YMnCo4 [I-4m2], (110) surface by r2SCAN → surface energy γ 2.03 J/m^2
tetragonal SrGe₂As₂ [P4₂mc], temperature: 300 by r2SCAN → highest principal lattice thermal conductivity (LTC) at 300 K from an r2SCAN phonon BTE calculation 1.08 W/m-K, isotopically pure average lattice thermal conductivity at 300 K (r2SCAN, BTE) 1.07 W/m-K, four-phonon scattering fraction for heat-carrying modes at 300 K from the Boltzmann transport equation with r2SCAN 13.5 %, phonon MFP at 50% of cumulative κ_L at 300 K from the Boltzmann transport equation with r2SCAN 25.2 nm, lattice contribution to the thermal conductivity along a at 300 K (Boltzmann transport, r2SCAN functional) 1.08 W/m-K, b-axis lattice thermal conductivity at 300 K from the Boltzmann transport equation with r2SCAN 1.08 W/m-K
trigonal BeB₂C₄N₂ [P-3m1] by r2SCAN+rVV10 → mass density 3.37 g cm⁻³, E_hull (compound itself excluded from the hull) 280 meV atom⁻¹, cohesive energy E_c 6.72 eV per atom
Au3SbS3 [R3c] by HSE06 → calculated band gap 1.74 eV
monoclinic VCr₃B₈ [Pm] by PBEsol → bulk elastic modulus 293 GPa
(100)-oriented NaCl-type GeAs surface by PBEsol → WF 4.60 eV
monoclinic HgAs₂ [P2₁/c] by r2SCAN → mass density 7.04 g cm⁻³, cohesive energy E_c 2.03 eV per atom, DOS at E_F 0.027 per eV per atom
orthorhombic MgFeF₄ [Cmmm], temperature: 300 by r2SCAN+U → 4-phonon to total scattering rate ratio τ_4ph⁻¹/τ_tot⁻¹ for heat-carrying modes (phonon BTE, r2SCAN+U, 300 K) 14.0 %, mean free path at which the normalized cumulative κ_ph reaches 0.5 at 300 K in r²SCAN+U BTE calculations 14.0 nm
CuCdAuSiTe4 [I-4] by HSE06+D3 → E_form -0.16 eV per atom
orthorhombic W₅O₁₄ [Cmmm] by r2SCAN → mass density 7.34 g cm⁻³, E_hull (compound itself excluded from the hull) 14 meV atom⁻¹, cohesive energy E_c 6.49 eV per atom, DOS at E_F 0.14 per eV per atom
Sr6PbFe4O10Cl6 [P4/mmm], carriers: holes by HSE06 (remark: or more, without spin-orbit coupling) → maximum effective mass of holes over all directions with the HSE06 hybrid functional 50 m_0
CuTeCl5 [P-1] by perturbation theory (r2SCAN+U) → high-frequency dielectric constant ε_∞ used in the AMSET calculation 4.6
TaPt2 [Immm] by Meep, on r2SCAN → wire-grid polarizer extinction ratio at 365 nm 45.4 dB, wire-grid polarizer transmittance at 365 nm 61 %
InSbSe [Pm] by AMSET without the carriers' screening of phonons (r2SCAN's bands fitted to HSE06's, with spin-orbit coupling) → Seebeck coefficient calculated with AMSET at 600 K and an electron concentration of 10¹⁹ cm⁻³ -278 μV/K, electron POP scattering rate at 600 K (undoped crystal) 71.1 per ps, fraction of electron scattering due to polar phonons in the pure crystal at 600 K 90 %, σ (AMSET, n_e = 10¹⁹ cm⁻³, T = 600 K) 77 S/cm
orthorhombic LaDyTi₂O₅S₂ [Cmmm] by HSE06 (remark: 4f levels left out) → calculated smallest direct gap 1.95 eV, calculated E_gap with SO coupling 1.87 eV
(100)-oriented monoclinic BiInS₂ surface [P2₁/m] by r2SCAN+rVV10 → surface energy γ 0.38 J/m^2